Simulation summary

Q: What does r2SCAN+U give for V2O3 (No. 45)?
A: The single-axis rms displacement u_rms (V, 0 K) is 0.037 Å and the single-axis rms displacement u_rms (O, 0 K) is 0.051 Å.

Q: What does r2SCAN+rVV10 give for Ca4Sb2Te (No. 122)?
A: The single-axis rms displacement u_rms (Ca, 0 K) is 0.055 Å, the single-axis rms displacement u_rms (Sb, 0 K) is 0.039 Å and the single-axis rms displacement u_rms (Te, 0 K) is 0.041 Å.

Task: estimate the r2SCAN meta-GGA result for GdCuS2 (No. 14).
Answer: single-axis rms displacement u_rms (Gd, 0 K) 0.035 Å, single-axis rms displacement u_rms (Cu, 0 K) 0.052 Å and single-axis rms displacement u_rms (S, 0 K) 0.049 Å

Task: estimate the r2SCAN+U result for double perovskite Tb2NiMnO6.
Answer: single-axis rms displacement u_rms (Tb, 0 K) 0.030 Å, single-axis rms displacement u_rms (Ni, 0 K) 0.037 Å, single-axis rms displacement u_rms (Mn, 0 K) 0.033 Å and single-axis rms displacement u_rms (O, 0 K) 0.053 Å

Q: What does r2SCAN meta-GGA give for rock-salt SrO (Fm-3m)?
A: The single-axis rms displacement u_rms (Sr, 0 K) is 0.039 Å and the single-axis rms displacement u_rms (O, 0 K) is 0.061 Å.

Q: What does r2SCAN+rVV10 give for ordered Hf0.5Ti0.5S2 (No. 10)?
A: The single-axis rms displacement u_rms (Hf, 0 K) is 0.035 Å, the single-axis rms displacement u_rms (Ti, 0 K) is 0.053 Å and the single-axis rms displacement u_rms (S, 0 K) is 0.049 Å.

Q: What does r2SCAN meta-GGA give for La2SiO4Se (Pbcm)?
A: The single-axis rms displacement u_rms (La, 0 K) is 0.035 Å, the single-axis rms displacement u_rms (Si, 0 K) is 0.041 Å, the single-axis rms displacement u_rms (O, 0 K) is 0.056 Å and the single-axis rms displacement u_rms (Se, 0 K) is 0.046 Å.

Q: What does r2SCAN meta-GGA give for Gd2Zn(SO4)2(TeO3)2 (P-1)?
A: The single-axis rms displacement u_rms (Gd, 0 K) is 0.033 Å, the single-axis rms displacement u_rms (Zn, 0 K) is 0.043 Å, the single-axis rms displacement u_rms (Te, 0 K) is 0.035 Å, the single-axis rms displacement u_rms (S, 0 K) is 0.042 Å and the single-axis rms displacement u_rms (O, 0 K) is 0.062 Å.

Q: What does r2SCAN+rVV10 give for Ba2ZnS3 (No. 62)?
A: The single-axis rms displacement u_rms (Ba, 0 K) is 0.039 Å, the single-axis rms displacement u_rms (Zn, 0 K) is 0.047 Å and the single-axis rms displacement u_rms (S, 0 K) is 0.054 Å.

Task: estimate the r2SCAN meta-GGA result for BaRh(BO3)2 (R-3).
Answer: single-axis rms displacement u_rms (Ba, 0 K) 0.039 Å, single-axis rms displacement u_rms (Rh, 0 K) 0.031 Å, single-axis rms displacement u_rms (B, 0 K) 0.053 Å and single-axis rms displacement u_rms (O, 0 K) 0.060 Å

Q: What does r2SCAN+rVV10 give for Cs2LiTlCl6 (Fm-3m)?
A: The single-axis rms displacement u_rms (Cs, 0 K) is 0.050 Å, the single-axis rms displacement u_rms (Li, 0 K) is 0.115 Å, the single-axis rms displacement u_rms (Tl, 0 K) is 0.036 Å and the single-axis rms displacement u_rms (Cl, 0 K) is 0.066 Å.

Q: What does r2SCAN+rVV10 give for BaEr2Se4 (No. 62)?
A: The single-axis rms displacement u_rms (Ba, 0 K) is 0.039 Å, the single-axis rms displacement u_rms (Er, 0 K) is 0.035 Å and the single-axis rms displacement u_rms (Se, 0 K) is 0.042 Å.

Q: What does r2SCAN meta-GGA give for InF3 (No. 167)?
A: The single-axis rms displacement u_rms (In, 0 K) is 0.037 Å and the single-axis rms displacement u_rms (F, 0 K) is 0.068 Å.

Q: What does r2SCAN+U give for HfVO4 (C2/m)?
A: The single-axis rms displacement u_rms (Hf, 0 K) is 0.028 Å, the single-axis rms displacement u_rms (V, 0 K) is 0.037 Å and the single-axis rms displacement u_rms (O, 0 K) is 0.058 Å.

Q: What does r2SCAN+U+rVV10 give for MgV8O20 (No. 6)?
A: The single-axis rms displacement u_rms (Mg, 0 K) is 0.057 Å, the single-axis rms displacement u_rms (V, 0 K) is 0.041 Å and the single-axis rms displacement u_rms (O, 0 K) is 0.063 Å.

Q: What does r2SCAN meta-GGA give for CrBe12 (I4/mmm)?
A: The single-axis rms displacement u_rms (Cr, 0 K) is 0.039 Å and the single-axis rms displacement u_rms (Be, 0 K) is 0.063 Å.

Q: What does r2SCAN meta-GGA give for orthorhombic perovskite ScAlO3?
A: The single-axis rms displacement u_rms (Sc, 0 K) is 0.040 Å, the single-axis rms displacement u_rms (Al, 0 K) is 0.041 Å and the single-axis rms displacement u_rms (O, 0 K) is 0.050 Å.

Q: What does r2SCAN meta-GGA give for TiFeRuGe (No. 216)?
A: The single-axis rms displacement u_rms (Ti, 0 K) is 0.038 Å, the single-axis rms displacement u_rms (Fe, 0 K) is 0.037 Å, the single-axis rms displacement u_rms (Ru, 0 K) is 0.030 Å and the single-axis rms displacement u_rms (Ge, 0 K) is 0.036 Å.

Task: estimate the r2SCAN meta-GGA result for La4Pb3 (No. 220).
Answer: single-axis rms displacement u_rms (La, 0 K) 0.040 Å and single-axis rms displacement u_rms (Pb, 0 K) 0.036 Å

Task: estimate the r2SCAN meta-GGA result for ZrFe4Al8 (I4/mmm).
Answer: single-axis rms displacement u_rms (Zr, 0 K) 0.037 Å, single-axis rms displacement u_rms (Fe, 0 K) 0.038 Å and single-axis rms displacement u_rms (Al, 0 K) 0.049 Å

Q: What does r2SCAN meta-GGA give for Sr3CdIrO6 (No. 167)?
A: The single-axis rms displacement u_rms (Sr, 0 K) is 0.039 Å, the single-axis rms displacement u_rms (Cd, 0 K) is 0.037 Å, the single-axis rms displacement u_rms (Ir, 0 K) is 0.026 Å and the single-axis rms displacement u_rms (O, 0 K) is 0.058 Å.

Task: estimate the r2SCAN meta-GGA result for Sr2CoScPO3 (P4/nmm).
Answer: single-axis rms displacement u_rms (Sr, 0 K) 0.041 Å, single-axis rms displacement u_rms (Co, 0 K) 0.041 Å, single-axis rms displacement u_rms (Sc, 0 K) 0.039 Å, single-axis rms displacement u_rms (P, 0 K) 0.047 Å and single-axis rms displacement u_rms (O, 0 K) 0.065 Å

Task: estimate the r2SCAN meta-GGA result for Mg6PdO8 (No. 225).
Answer: single-axis rms displacement u_rms (Mg, 0 K) 0.048 Å, single-axis rms displacement u_rms (Pd, 0 K) 0.028 Å and single-axis rms displacement u_rms (O, 0 K) 0.051 Å

Task: estimate the r2SCAN meta-GGA result for Ca2Cu3O5 (No. 65).
Answer: single-axis rms displacement u_rms (Ca, 0 K) 0.048 Å, single-axis rms displacement u_rms (Cu, 0 K) 0.040 Å and single-axis rms displacement u_rms (O, 0 K) 0.060 Å

Q: What does r2SCAN meta-GGA give for Na3BiMg2O6 (No. 12)?
A: The single-axis rms displacement u_rms (Na, 0 K) is 0.060 Å, the single-axis rms displacement u_rms (Bi, 0 K) is 0.026 Å, the single-axis rms displacement u_rms (Mg, 0 K) is 0.050 Å and the single-axis rms displacement u_rms (O, 0 K) is 0.054 Å.

Q: What does r2SCAN meta-GGA give for BaFe2OS2 (No. 59)?
A: The single-axis rms displacement u_rms (Ba, 0 K) is 0.039 Å, the single-axis rms displacement u_rms (Fe, 0 K) is 0.048 Å, the single-axis rms displacement u_rms (O, 0 K) is 0.062 Å and the single-axis rms displacement u_rms (S, 0 K) is 0.052 Å.

Task: estimate the r2SCAN meta-GGA result for Tm2SiO5 (No. 14).
Answer: single-axis rms displacement u_rms (Tm, 0 K) 0.030 Å, single-axis rms displacement u_rms (Si, 0 K) 0.039 Å and single-axis rms displacement u_rms (O, 0 K) 0.055 Å

Task: estimate the r2SCAN+rVV10 result for ZnSeO3·H2O (No. 14).
Answer: single-axis rms displacement u_rms (Zn, 0 K) 0.046 Å, single-axis rms displacement u_rms (H, 0 K) 0.142 Å, single-axis rms displacement u_rms (Se, 0 K) 0.040 Å and single-axis rms displacement u_rms (O, 0 K) 0.064 Å

Task: estimate the r2SCAN meta-GGA result for Ruddlesden-Popper Ba2SnO4 (No. 139).
Answer: single-axis rms displacement u_rms (Ba, 0 K) 0.036 Å, single-axis rms displacement u_rms (Sn, 0 K) 0.029 Å and single-axis rms displacement u_rms (O, 0 K) 0.062 Å

Q: What does r2SCAN meta-GGA give for WAlB MAB phase?
A: The single-axis rms displacement u_rms (W, 0 K) is 0.025 Å, the single-axis rms displacement u_rms (Al, 0 K) is 0.046 Å and the single-axis rms displacement u_rms (B, 0 K) is 0.054 Å.

Task: estimate the r2SCAN+U result for FeTaO4 (P2/c).
Answer: single-axis rms displacement u_rms (Fe, 0 K) 0.038 Å, single-axis rms displacement u_rms (Ta, 0 K) 0.027 Å and single-axis rms displacement u_rms (O, 0 K) 0.053 Å

Task: estimate the r2SCAN meta-GGA result for Rb2Zn(H2P2O7)2·2H2O (No. 2).
Answer: single-axis rms displacement u_rms (Rb, 0 K) 0.056 Å, single-axis rms displacement u_rms (Zn, 0 K) 0.047 Å, single-axis rms displacement u_rms (H, 0 K) 0.131 Å, single-axis rms displacement u_rms (P, 0 K) 0.047 Å and single-axis rms displacement u_rms (O, 0 K) 0.068 Å